CaAu2 (space group Imma, No. 74), monocrystalline with (010) top facet, current flow along [100], zero surface specularity
functional: r2SCAN + a Boltzmann size-effect model
remark: not checked against measurements; its bulk resistivity comes from a calculation that missed its lab check
resistivity of a 5 nm wide square wire at 295 K: 28.6 μΩ cm
resistivity of a 10 nm wide square wire at 295 K: 19.3 μΩ cm
resistivity of a 20 nm wide square wire at 295 K: 14.4 μΩ cm